ωB97M-V//ωB97X-D3(BJ) predicts that ReBr5 → ReBr4 + Br (gas phase) (remark: not checked against measurements; far from the other functionals) has a bond dissociation energy at 0 K of 1.82 eV. CCSD(T)//ωB97X-D3(BJ) gives the gas-phase dissociation Si(NMe2)2 → Si(NMe2) + NMe2 (remark: not checked against measurements) a bond dissociation energy at 0 K of 3.59 eV. PBE0-D3(BJ)//ωB97X-D3(BJ) gives the gas-phase dissociation GaBr3(SMe2) → GaBr3 + Me2S (remark: not checked against measurements) a bond dissociation energy at 0 K of 1.17 eV. B2GP-PLYP-D3(BJ)//ωB97X-D3(BJ) predicts that the removal of NH2 from gaseous GeCl(NH2)3 to leave GeCl(NH2)2 (remark: not checked against measurements) has a bond dissociation energy at 0 K of 3.69 eV. B2GP-PLYP-D3(BJ)//ωB97X-D3(BJ) gives the gas-phase dissociation P(OMe)3 → P(OMe)2 + OCH3 (remark: not checked against measurements) a bond dissociation energy at 0 K of 3.90 eV. PBE0-D3(BJ)//ωB97X-D3(BJ) predicts that the removal of NH2 from gaseous GeCl2(NH2) to leave GeCl2 (remark: not checked against measurements) has a bond dissociation energy at 0 K of 1.66 eV. B2GP-PLYP-D3(BJ)//ωB97X-D3(BJ) gives the gas-phase dissociation SiI(OMe)2 → Si(OMe)2 + I (remark: not checked against measurements) a bond dissociation energy at 0 K of 1.35 eV. ωB97M-V//ωB97X-D3(BJ) gives the gas-phase dissociation GaH2(SiMe3) → GaH2 + SiMe3 (remark: not checked against measurements) a bond dissociation energy at 0 K of 2.98 eV. r2SCAN-D4//ωB97X-D3(BJ) gives the gas-phase dissociation AlH2Ph → AlH2 + Ph (remark: not checked against measurements) a bond dissociation energy at 0 K of 3.66 eV. ωB97M-V//ωB97X-D3(BJ) gives the removal of OH from gaseous Ca(OH)2 to leave Ca(OH) (remark: not checked against measurements) a bond dissociation energy at 0 K of 4.68 eV. r2SCAN-D4//ωB97X-D3(BJ) gives the gas-phase dissociation SiMe(NCO) → SiMe + NCO (remark: not checked against measurements) a bond dissociation energy at 0 K of 4.69 eV. B2GP-PLYP-D3(BJ)//ωB97X-D3(BJ) gives the gas-phase dissociation GeH2(OMe) → GeH2 + OCH3 (remark: not checked against measurements) a bond dissociation energy at 0 K of 2.70 eV. CCSD(T)//ωB97X-D3(BJ) gives the gas-phase dissociation ZnH(NEt2) → Zn(NEt2) + H (remark: not checked against measurements) a bond dissociation energy at 0 K of 3.54 eV. ωB97M-V//ωB97X-D3(BJ) predicts that Si2F6 → SiF3SiF2 + F (gas phase) (parent molecule: hexafluorodisilane) (remark: not checked against measurements) has a bond dissociation energy at 0 K of 6.82 eV. CCSD(T)//ωB97X-D3(BJ) predicts that the gas-phase dissociation SiH2(iPr) → SiH2 + iPr (remark: not checked against measurements) has a bond dissociation energy at 0 K of 2.44 eV. B2GP-PLYP-D3(BJ)//ωB97X-D3(BJ) gives the gas-phase dissociation CuCl(vtms) → CuCl + SiMe3(vinyl) (vtms: vinyltrimethylsilane) (remark: not checked against measurements) a bond dissociation energy at 0 K of 1.96 eV. PBE0-D3(BJ)//ωB97X-D3(BJ) predicts that the gas-phase dissociation Mg(tBu)Cl → Mg(tBu) + Cl (remark: not checked against measurements) has a bond dissociation energy at 0 K of 4.64 eV. r2SCAN-D4//ωB97X-D3(BJ) gives the reaction BiF(g) → Bi(g) + F(g) (remark: not checked against measurements) a bond dissociation energy at 0 K of 3.98 eV. r2SCAN-D4//ωB97X-D3(BJ) gives CH2I → CHI + H (gas phase) (remark: not checked against measurements; a ground state's spin is unsure) a bond dissociation energy at 0 K of 4.62 eV. B2GP-PLYP-D3(BJ)//ωB97X-D3(BJ) predicts that the gas-phase dissociation GaF3(py) → GaF3 + pyridine (py: pyridine) (remark: not checked against measurements) has a bond dissociation energy at 0 K of 1.80 eV. r2SCAN-D4//ωB97X-D3(BJ) gives the gas-phase dissociation GeH2Cl → GeHCl + H (remark: not checked against measurements) a bond dissociation energy at 0 K of 2.04 eV. r2SCAN-D4//ωB97X-D3(BJ) predicts that the gas-phase dissociation SnCl2(PMe3) → SnCl2 + PMe3 (remark: not checked against measurements) has a bond dissociation energy at 0 K of 1.17 eV. r2SCAN-D4//ωB97X-D3(BJ) gives the gas-phase dissociation Ir(MeCp)(chd) → Ir(MeCp) + chd (chd: 1,3-cyclohexadiene) (remark: not checked against measurements) a bond dissociation energy at 0 K of 4.84 eV. PBE0-D3(BJ)//ωB97X-D3(BJ) predicts that the removal of H2O from gaseous Co(CO)(NO)(OH2) to leave Co(CO)(NO) (remark: not checked against measurements) has a bond dissociation energy at 0 K of 0.73 eV.